First-principles data

crystal	symmetry	case	functional	remark	result
triclinic C10H12Cl2AuN4O2	P-1, No. 2	-	r²SCAN+D3(BJ)	doubtful: a missing or small moment may come from starting with too little spin, or none	density of states within about 0.4 eV of the Fermi energy 0.088 states/eV per atom
FeAg3F7	Cmmm	-	TPSS	-	density of states within about 0.4 eV of the Fermi energy 0.452 states/eV per atom; spin polarization P close to the Fermi level 43.26 %; maximum atom-resolved spin moment 4.107 Bohr magnetons
Hf4TaNbSe6Te6	P1	-	DFT-HSE06	-	density of states within about 0.4 eV of the Fermi energy 0.332 states/eV per atom
ordered In$_{2.5}$Ga$_{0.5}$Te$_4$	No. 82	under 2 GPa	OFR2	-	density of states within about 0.4 eV of the Fermi energy 0.262 states/eV per atom